DD-PBE0 on HSE06 geometries gives Mn on Al's site in wurtzite AlN (P63mc) (charge -1, spin 5/2, about C3v symmetry, nucleus: N with 4 Al at 1.89 to 1.90 Å, 3.09 Å from the atom with the most spin) an isotropic ¹⁴N hfcc of 0.91 MHz, a ¹⁴N anisotropic hyperfine constant b (A∥ = a + 2b) of 0.29 MHz, a C$_{Q}$(¹⁴N) of -0.02 MHz and a N↑ − N↓ in the atom's Voronoi cell of 0.015 electrons.

HSE06 predicts that Cd on Ga's site next to Zn on Ga's site in wurtzite GaN (P63mc) (charge -1, spin 1/2, about C1 symmetry, nucleus: N with 2 Ga at 1.91 to 1.92 Å, 1 Zn at 2.01 Å and 1 Cd at 2.22 Å, with the most spin) has an isotropic ¹⁴N hfcc of 21.5 MHz, a ¹⁴N anisotropic hyperfine constant b (A∥ = a + 2b) of 28.7 MHz, a C$_{Q}$(¹⁴N) of 4.31 MHz, a quadrupolar asymmetry parameter η$_{Q}$ of 0.28, a N↑ − N↓ in the atom's Voronoi cell of 0.602 electrons and a N$_{s}$↑ − N$_{s}$↓ in the atom's PAW sphere of 0.015 electrons.